compound & symmetry & case & theory & remark & result & experiment \\
\hline
RhZr24O47 & P1, no. 1 & - & PBEsol & - & density 5.99 g/cm³; energy above competing phases 56 meV/atom & - \\
NaCaO(OH) & Cmcm, no. 63 & - & HSE06 & - & theoretical least direct gap 3.82 eV & - \\
Fe2O3 (iron sesquioxide) & Cmc2_1, no. 36 & - & HSE06 & - & theoretical least direct gap 4.29 eV; density 3.34 g/cm³; energy above competing phases 66 meV/atom & Fe2O3 (corundum, R-3c): smallest direct gap 2.58 eV (photoelectrochemical spectral response); Fe2O3 (maghemite): density 5 g/cm³ (approximate, natural mineral) \\
Hg4Te2SeS & I-42m & - & r²SCAN+rVV10 & - & density 7.85 g/cm³; energy above competing phases 37 meV/atom; cohesive energy 1.89 eV/atom; states at Fermi level 0.01 per eV per atom & - \\
SnP2N4 & Pna2_1, no. 33 & (120) face & r²SCAN+rVV10 & perhaps lowered by a distortion & surface energy 1.40 J/m2 & - \\
Sr3SnS4 & I-43m & - & HSE06 & - & theoretical band gap 2.75 eV & - \\
Ni20Pt4Ge22BAs & P1, no. 1 & - & r2SCAN & - & net moment 0.00 μB/atom & - \\
SrSi2S5 & R-3c, no. 167 & - & r2SCAN & - & bulk modulus 37 GPa & - \\
Sc5N7 & P4/mmm & - & r2SCAN & - & volume 12.4 Å³/atom & - \\
Cu3Zr4N4S4 & R-3m & - & r2SCAN & - & energy of formation -1.35 eV/atom & - \\
UPdSn & F-43m, no. 216 & - & r2SCAN & - & density 10.29 g/cm³; energy above competing phases 34 meV/atom; cohesive energy 4.79 eV/atom; states at Fermi level 1.39 per eV per atom & - \\
KSr7Ir4Ta4O24 & P-4, no. 81 & - & r2SCAN & - & energy of formation -2.61 eV/atom & - \\
CaHgCdF6 & P-6, no. 174 & - & r²SCAN+rVV10 & - & shear modulus 39 GPa; Young's modulus 104 GPa & - \\
LaCu4Ag & F-43m & - & r2SCAN & - & net moment 0.00 μB/atom & - \\
V6Rh27Cd17Zn12Ge & Fmm2, no. 42 & - & r2SCAN & - & volume 15.3 Å³/atom & - \\
GaAlGeO5 & Pnma, no. 62 & (015) face & r2SCAN & perhaps lowered by a distortion & surface energy 1.53 J/m2 & - \\
KLa2AlTa2O10 & C2/c, no. 15 & - & r2SCAN & - & density 6.53 g/cm³; cohesive energy 6.87 eV/atom & - \\
ScIn(BO3)2 & R-3, no. 148 & - & HSE06 & - & theoretical least direct gap 6.29 eV & - \\
high-temperature clinoenstatite (magnesium metasilicate) & C2/c, no. 15 & - & DD-r²SCANH & - & excess of the least direct gap over the band gap by DD-r2SCANH 0.15 eV & - \\
ordered Cs0.5K1.5SiAs2 & C2/m, no. 12 & (001) face & HSE06, as a correction to r²SCAN+rVV10 & about 0.9 eV more on a face of like energy & ionisation energy by HSE06 1.87 eV; electron affinity by HSE06 0.17 eV & - \\
CaY2ScAl3HfO12 & Ibca, no. 73 & - & r2SCAN & - & energy of formation -3.64 eV/atom & - \\
IrCu3 & P6_3/mcm, no. 193 & - & r2SCAN & the magnetic order is undecided & net moment 0.00 μB/atom & - \\
NaLaBiSb3O11 & P23, no. 195 & - & r2SCAN & - & density 6.95 g/cm³; energy above competing phases 24 meV/atom; cohesive energy 4.67 eV/atom & - \\
HoGaPO & P6_3/mmc, no. 194 & - & r2SCAN & 4f moments left out & net moment 0.00 μB/atom & - \\